HfSiO$_4$ in non-crystalline form, reaction Si-O + NH3 → Si-NH2 + H-O of one molecule with one Si-O bond, at the saddle point for breaking a typical 1.62 Å bond between the Si under attack (4 O neighbors) and the leaving O (2 Si neighbors, bond angle 138°) by r2SCAN+rVV10 (remark: a learned potential made the glass; other bonds change too) -> Bader charge on Si at the site of attack 3.22 e, net Bader charge on the departing O -1.52 e, Bader charge of the molecule-derived N -1.55 e, net Bader charge on the transferring H 0.62 e